At the HSE level, the (112̄0) Si₃C surface (P6̄m2) (6.8 Å film) shows an E_vac − E_CBM of 4.6 eV.